Computed values

formula  space group  theory  remark  unit cell dimension a [Å]  measured
thiospinel Sc2MnS4  -  r²SCAN  not the ground state  10.61  a = 10.623 Å (spinel)
Cs3TeO4F  P-43m  r²SCAN  -  6.180  -